Simulation summary

Si2N2O (Cmc21), B on Si's site next to O on N's site, in its lowest form at each charge
functional: HSE06
remark: the supercell may bias an open shell's anisotropy; not checked against measurements
dE_f/dε_∥ ((001) biaxial strain, tension positive, charge state +1, E$_F$ = E$_{VBM}$): 103 meV/%
dE_f/dε (uniaxial stress ∥ [100], tensile ε > 0, q = +1, E$_F$ = E$_{VBM}$): 62 meV/%

monoclinic gallium oxide, nearest-neighbor Fe$_{\mathrm{Ga}}$–Be$_{\mathrm{Ga}}$ pair, lowest-energy configuration for each charge state
functional: DD-r²SCAN
remark: the supercell may bias an open shell's anisotropy; not checked against measurements
dE_f/dε_∥ ((001) biaxial strain, tension positive, charge state +1, E$_F$ = E$_{VBM}$): 259 meV/%
dE_f/dε (uniaxial stress ∥ [100], tensile ε > 0, q = +1, E$_F$ = E$_{VBM}$): 68 meV/%

magnesium oxide, nearest-neighbor Ti$_{\mathrm{Mg}}$–F$_{\mathrm{O}}$ pair, lowest-energy configuration for each charge state
functional: HSE06
remark: the supercell may bias an open shell's anisotropy; not checked against measurements
biaxial strain coefficient of the defect formation energy ((001) plane, tensile positive), lowest value over all orientations, charge state 0: -156 meV/%
biaxial strain coefficient of the defect formation energy ((001) plane, tensile positive), highest value over all orientations, charge state 0: -98 meV/%
dE_f/dε for uniaxial stress ∥ [110] (ε > 0 in tension, q = 0, min. over orientations): -85 meV/%
strain derivative of the defect formation energy for uniaxial stress along [110] (tensile strain positive), charge state 0, maximum over defect orientations: -20 meV/%

hafnon (hafnium silicate), nearest-neighbor F$_{\mathrm{O}}$–B$_{\mathrm{Si}}$ pair, lowest-energy configuration for each charge state
functional: HSE06
remark: the supercell may bias an open shell's anisotropy; not checked against measurements
dE_f/dε_∥ ((001) biaxial strain, tension positive, charge state +1, E$_F$ = E$_{VBM}$): 20 meV/%
strain sensitivity of the defect formation energy under [100] uniaxial tensile stress, signed minimum over orientations (q = +1, Fermi level at VBM): -37 meV/%
maximum strain derivative of the defect formation energy over orientations, uniaxial tension along [100], charge state +1, Fermi level at the VBM: 56 meV/%

alpha-quartz germanium dioxide (P3$_1$21), nearest-neighbor Y$_{\mathrm{Ge}}$–N$_{\mathrm{O}}$ pair, lowest-energy configuration for each charge state
functional: DD-r²SCAN
remark: the pair may not be bound; the supercell may bias an open shell's anisotropy; not checked against measurements
dE_f/dε_∥ ((001) biaxial strain, tension positive, charge state -1, E$_F$ = E$_{VBM}$): -88 meV/%
strain sensitivity of the defect formation energy under [100] uniaxial tensile stress, signed minimum over orientations (q = -1, Fermi level at VBM): -64 meV/%
maximum strain derivative of the defect formation energy over orientations, uniaxial tension along [100], charge state -1, Fermi level at the VBM: 22 meV/%

cubic yttrium oxide (Ia-3), nearest-neighbor Si$_{\mathrm{Y}}$–F$_{\mathrm{O}}$ pair, lowest-energy configuration for each charge state
functional: DD-r²SCAN
remark: the supercell may bias an open shell's anisotropy; not checked against measurements
min. slope of formation energy vs. (001) biaxial tensile strain across orientational variants of the defect, q = -1, E$_F$ = VBM: -92 meV/%
max. slope of formation energy vs. (001) biaxial tensile strain across orientational variants of the defect, q = -1, E$_F$ = VBM: -6 meV/%
strain sensitivity of the defect formation energy under [110] uniaxial tensile stress, signed minimum over orientations (q = -1, Fermi level at VBM): -74 meV/%
maximum strain derivative of the defect formation energy over orientations, uniaxial tension along [110], charge state -1, Fermi level at the VBM: 53 meV/%

bixbyite In2O3 (Ia-3), Ga on In's site next to Mo on In's site, in its lowest form at each charge
functional: DD-r²SCAN
remark: the supercell may bias an open shell's anisotropy; not checked against measurements
min. slope of formation energy vs. (001) biaxial tensile strain across orientational variants of the defect, q = +2, E$_F$ = VBM: 100 meV/%
max. slope of formation energy vs. (001) biaxial tensile strain across orientational variants of the defect, q = +2, E$_F$ = VBM: 141 meV/%
strain sensitivity of the defect formation energy under [110] uniaxial tensile stress, signed minimum over orientations (q = +2, Fermi level at VBM): 16 meV/%
maximum strain derivative of the defect formation energy over orientations, uniaxial tension along [110], charge state +2, Fermi level at the VBM: 60 meV/%

α-quartz silica (P3$_2$21), nearest-neighbor C$_{\mathrm{O}}$–C$_{\mathrm{O}}$ pair, lowest-energy configuration for each charge state
functional: DD-r²SCAN
remark: the supercell may bias an open shell's anisotropy; depends on the cell's size; not checked against measurements
dE_f/dε_∥ ((001) biaxial strain, tension positive, charge state -1, E$_F$ = E$_{VBM}$): 43 meV/%
strain sensitivity of the defect formation energy under [100] uniaxial tensile stress, signed minimum over orientations (q = -1, Fermi level at VBM): -51 meV/%
maximum strain derivative of the defect formation energy over orientations, uniaxial tension along [100], charge state -1, Fermi level at the VBM: 77 meV/%

baddeleyite-type hafnium oxide, nearest-neighbor W$_{\mathrm{Hf}}$–Mg$_{\mathrm{Hf}}$ pair, lowest-energy configuration for each charge state
functional: r2SCAN
remark: the supercell may bias an open shell's anisotropy; not checked against measurements
dE_f/dε_∥ ((001) biaxial strain, tension positive, charge state -2, E$_F$ = E$_{VBM}$): -1 meV/%
dE_f/dε (uniaxial stress ∥ [100], tensile ε > 0, q = -2, E$_F$ = E$_{VBM}$): -80 meV/%

baddeleyite (zirconia), nearest-neighbor Nb$_{\mathrm{Zr}}$–La$_{\mathrm{Zr}}$ pair, lowest-energy configuration for each charge state
functional: DD-r²SCAN
remark: the supercell may bias an open shell's anisotropy; not checked against measurements
dE_f/dε_∥ ((001) biaxial strain, tension positive, charge state -1, E$_F$ = E$_{VBM}$): -243 meV/%
dE_f/dε (uniaxial stress ∥ [100], tensile ε > 0, q = -1, E$_F$ = E$_{VBM}$): -103 meV/%

alpha-Al2O3 (R-3c), vanadium (V, which isn't a vacancy) on Al's site, in its lowest form at each charge
functional: DD-r²SCAN
remark: the supercell may bias an open shell's anisotropy; not checked against measurements
dE_f/dε_∥ ((001) biaxial strain, tension positive, charge state -1, E$_F$ = E$_{VBM}$): -298 meV/%
dE_f/dε (uniaxial stress ∥ [100], tensile ε > 0, q = -1, E$_F$ = E$_{VBM}$): -105 meV/%